Simulation summary

DFT (r2SCAN) run on orthorhombic Sc3As2 (space group No. 62), neutral vacancy on the arsenic sublattice (V_As) (7-fold site), calculated in a cell of 40 atoms finished: mean radial displacement of the defect's first coordination shell (positive outward) = -0.008 angstrom, largest displacement of a host atom = 0.071 angstrom
DFT (r2SCAN) run on cubic MgRuIrSn (space group No. 216), neutral vacancy on the ruthenium sublattice (V_Ru), calculated in a cell of 32 atoms finished: mean radial displacement of the defect's first coordination shell (positive outward) = -0.043 angstrom, largest displacement of a host atom = 0.059 angstrom
DFT (r2SCAN) run on monoclinic Sc3In3Ga2N8 (space group No. 12), neutral vacancy on the nitrogen sublattice (V_N) (site 1 of 5), calculated in a cell of 48 atoms finished: mean radial displacement of the defect's first coordination shell (positive outward) = 0.042 angstrom, largest displacement of a host atom = 0.203 angstrom
DFT (r2SCAN) run on rhombohedral MgYAu4Al2 (space group No. 166), neutral vacancy on the gold sublattice (V_Au) (14-fold site), calculated in a cell of 32 atoms finished: mean radial displacement of the defect's first coordination shell (positive outward) = -0.052 angstrom, largest displacement of a host atom = 0.205 angstrom
DFT (r2SCAN) run on hexagonal YCu3Al2 (space group No. 191), neutral yttrium antisite on the aluminum site (Y_Al), calculated in a cell of 54 atoms finished: mean radial displacement of the defect's first coordination shell (positive outward) = 0.165 angstrom, largest displacement of a host atom = 0.166 angstrom
DFT (r2SCAN) run on NiTeO4 (space group Imma), neutral O vacancy (next to 1 Ni and 2 Te), 24-atom cell (remark: not the ground state) finished: mean radial displacement of the defect's first coordination shell (positive outward) = -0.044 angstrom, largest displacement of a host atom = 0.697 angstrom
DFT (r2SCAN) run on hexagonal Zr3Rh2AuAl3 (space group No. 189), neutral gold antisite on the zirconium site (Au_Zr), calculated in a cell of 27 atoms finished: mean radial displacement of the defect's first coordination shell (positive outward) = -0.063 angstrom, largest displacement of a host atom = 0.463 angstrom
hybrid DFT (HSE06) run on monoclinic Zn4SnGeO8 (space group No. 12), neutral vacancy on the oxygen sublattice (V_O) (next to 1 Sn and 3 Zn), calculated in a cell of 28 atoms finished: mean radial displacement of the defect's first coordination shell (positive outward) = -0.024 angstrom, largest displacement of a host atom = 0.339 angstrom
DFT (r2SCAN) run on hexagonal Mg6CuGa2 (space group No. 189), neutral gallium antisite on the magnesium site (Ga_Mg) (12-fold site), calculated in a cell of 27 atoms finished: mean radial displacement of the defect's first coordination shell (positive outward) = -0.069 angstrom, largest displacement of a host atom = 0.237 angstrom
DFT (r2SCAN) run on La3Y3ScSe8 (space group R-3m), neutral Sc-on-Se antisite (5-fold site), 30-atom cell finished: mean radial displacement of the defect's first coordination shell (positive outward) = -0.044 angstrom, largest displacement of a host atom = 0.219 angstrom
hybrid DFT (HSE06) run on orthorhombic Cd2SSe (space group No. 59), neutral sulfur antisite on the selenium site (S_Se), calculated in a cell of 32 atoms finished: mean radial displacement of the defect's first coordination shell (positive outward) = -0.055 angstrom, largest displacement of a host atom = 0.064 angstrom
DFT (r2SCAN) run on tetragonal Ba2Au3InGa4 (space group No. 115), neutral gallium antisite on the gold site (Ga_Au) (4-fold site), calculated in a cell of 30 atoms finished: mean radial displacement of the defect's first coordination shell (positive outward) = 0.000 angstrom, largest displacement of a host atom = 0.040 angstrom
DFT (r2SCAN) run on trigonal Sc3Zn2Ga (space group No. 164), neutral vacancy on the zinc sublattice (V_Zn), calculated in a cell of 36 atoms finished: mean radial displacement of the defect's first coordination shell (positive outward) = -0.030 angstrom, largest displacement of a host atom = 0.114 angstrom
hybrid DFT (HSE06) run on triclinic IrBiSb (space group No. 2), neutral iridium antisite on the antimony site (Ir_Sb), calculated in a cell of 36 atoms finished: mean radial displacement of the defect's first coordination shell (positive outward) = -0.097 angstrom, largest displacement of a host atom = 0.136 angstrom
DFT-PBEsol run on orthorhombic HfSnO4 (space group No. 47), neutral vacancy on the hafnium sublattice (V_Hf) (site 2 of 2), calculated in a cell of 24 atoms finished: mean radial displacement of the defect's first coordination shell (positive outward) = 0.152 angstrom, largest displacement of a host atom = 0.526 angstrom
DFT (r2SCAN) run on Zn4S2SeTe (space group P3m1), neutral Te vacancy (site 1 of 2), 48-atom cell finished: mean radial displacement of the defect's first coordination shell (positive outward) = -0.374 angstrom, largest displacement of a host atom = 0.667 angstrom